First-principles data

- Ti$_{2}$CrRu (No. 123): r2SCAN magnetisation μ$_{0M}$ 0.32 T, spin polarization at E$_{F}$ -74 %